Simulation summary

formula; space group; case; measured; method; remark; result
tetragonal As2 B3 Sb1; P4̄m2, tetragonal; -; -; AFQMC; -; cohesive energy 4.407 eV/atom
δ-NiIn; -; -; a = 3.09 Å (β, CsCl type (B2), 50 at.% In); DFT (r2SCAN); -; "lattice constant a 3.117 Å; density 9.513 g/cm³; mean distance to the nearest neighbour 2.699 Å; mean distance from Ni to its 8 nearest neighbours 2.699 Å"
monoclinic Ca3 La3 Pd1 Pt2 Rh3; C2, monoclinic; -; -; HISS; -; "density of states within about 0.4 eV of the Fermi level 0.252 states/eV per atom; energy of mixing from CaLaRhPt and CaLaRhPd in the Amm2 structure -2.576 meV/atom"
SrVNO2; Ima2; -; -; DFT-PBEsol; -; lowest optical phonon at the zone centre (negative if imaginary) -470.9 cm⁻¹
NbV3Ni2; Fmm2; -; -; DFT (r2SCAN); -; formation energy -0.1 eV/atom
monoclinic F2 Se1 Te1 Y2; C2/m, monoclinic; biaxial ε∥ = +0.5%, (010) plane; -; DFT-PBEsol; doubtful; "mean electronic relative permittivity 7.039; long-wavelength refractive index (mean over directions) 2.653"
tetragonal aluminium orthophosphate; I4̄, tetragonal; -; AlPO4 (α-quartz type, P3121): Poisson's ratio = 0.09 (298 K, Hill average from single-crystal constants, ultrasonic pulse); DFT-PBEsol; doubtful: two programs disagree under PBEsol; Poisson's ratio (Hill average) 0.088
hexagonal Mo1 Ni5; P6̄2m, hexagonal; -; -; DFT-PBEsol; without LO-TO splitting; highest zone-center phonon 299 cm-1
rhombohedral Ba1 Cl1 P1 Sr1; R3m, rhombohedral; -; -; DSH; -; calculated band gap 2.7 eV
tetragonal Co1 Mg1 O2; P4/mmm, tetragonal; -; -; DFT (r2SCAN); "not the ground state; doubtful: the run may have ended in a false, metastable or unconverged electronic or spin state"; "lattice constant a 2.955 Å; lattice constant c 4.286 Å"
Ti3Hf; P63/mmc; -; -; DFT (r2SCAN); -; formation energy 0.0 eV/atom
MgCdO2; I-42d; -; -; DFT-PBEsol; -; "longitudinal speed of sound in a polycrystal 5.465 km/s; transverse speed of sound in a polycrystal 2.426 km/s; elastic Debye temperature 339.7 K"